Simulation summary

We ran r2SCAN+rVV10 on rock-salt GaN doped with 16.7 at.% Y (cation basis) (stress-free, one quasi-random Ga40Y8N48 cell) (remark: not checked against measurements) and found that its unit-cell parameter a is 4.423 Å.

When W migration by the interstitial mechanism in TiN in Fm-3m is calculated with r²SCAN (remark: not checked against measurements), the activation energy for migration in three dimensions is 1.34 eV and the formation energy of the highest transition state for W migration, referenced to bulk W is 13.10 eV.

When a N–vacancy defect pair (N_Si–V_Si) in diamond cubic Si (in its lowest form at each charge) is calculated with DD-r2SCAN, the lowest principal value of the force dipole tensor at defect charge q = 0 (positive when it dilates the crystal) is -37.2 eV, the middle principal value of the elastic dipole tensor P_ij at q = 0 (positive = expands the crystal) is -20.9 eV and the elastic dipole tensor, max. principal value (q = 0, > 0 for expansion) is -3.0 eV.

When the gas-phase reaction Al(iPr-amd)I2 → Al(CH3CH(CH3)NC(CH3)NCHCH3)I2 + CH3 (iPr-amd: N,N'-diisopropylacetamidinate) is calculated with ωB97M(2)//PBE0-D3(BJ) (remark: not checked against measurements), the ΔH_rxn at 298 K is 339.1 kJ/mol.

We ran r2SCAN+rVV10 on bis(ethylcyclopentadienyl)ruthenium adsorbed on a full inhibitor layer of HCOOH (bound by HCOOH + OH* → CHO2* + H2O; 1.4 per nm²), less one molecule per cell, on methylated amorphous SiO2 with 2.8 × 10¹⁴ Si-CH3/cm² and 1.4 × 10¹⁴ OH/cm² (SiOCH model) (1.45 nm² cell) (remark: one patch of a glass that a learned potential made; the slab may have a lower form) and found that its minimum H(molecule)–O(surface) distance is 2.50 Å, its precursor Ru height relative to the top of the undisturbed layer (highest heavy atom) is 2.4 Å and its Bader net charge of the adsorbate is 0.01 e.

When a vacancy–H defect pair (V_Si–H_i) in 3C-SiC in F-43m, #216 (3C polytype, charge 0, spin 3/2, about C3v symmetry, nucleus: C with 4 Si at 1.88 to 1.89 Å, 2.91 Å from the atom with the most spin, mean of 6 alike) is calculated with HSE06 (remark: a state with opposed spins is lower; not HSE06's ground state), the ¹³C hyperfine tensor eigenvalue with the smallest absolute value is 4.44 MHz, the intermediate-magnitude principal value of the ¹³C hyperfine tensor is 4.49 MHz, the largest-magnitude principal value of the ¹³C hyperfine tensor is 9.15 MHz and the core spin-polarisation contribution to the ¹³C Fermi contact term is -1.50 MHz.

We ran r2SCAN+rVV10 on tricarbonyl(trimethylenemethane)ruthenium adsorbed on a full inhibitor layer of aniline (bound by aniline + OH* → C6H6N* + H2O; 3.8 per nm²), less one molecule per cell, on model ruthenium native oxide, disordered RuO2 on Ru(0001), OH density 3.8 per nm² (1.57 nm² cell) (remark: not checked against measurements; one patch of a glass that a learned potential made) and found that its non-dissociative adsorption energy (negative if bound) is -0.92 eV.

When gaseous Si(vinyl) (name: vinylsilicon) is calculated with ωB97M-V//ωB97X-D3(BJ), the energy of the optimised cation relative to the vertically ionised molecule is -0.27 eV and the anion relaxation energy (E_relaxed − E_neutral geometry) is -0.03 eV.